Simulation summary

We ran r²SCAN on lithium thioindate (R-3m) and found that its G is 36 GPa and its Young's modulus is 88 GPa.

When K<sub>2</sub>BiTi<sub>2</sub>NbO<sub>9</sub> (Pmm2) is calculated with r²SCAN, the G is 59 GPa and the Young's modulus is 146 GPa.

We ran r²SCAN on NaCaB4C4 (I422) and found that its G is 71 GPa and its Young's modulus is 178 GPa.

We ran r²SCAN on MgSiO3 post-perovskite (Cmcm) and found that its G is 130 GPa and its Young's modulus is 326 GPa. Experiment gives MgSiO3 (perovskite (GdFeO3 type), Pnma) a shear modulus of 184.2 GPa (Hill average). Experiment gives MgSiO3 (phase not stated) a Young's modulus of 90 GPa (ceramic).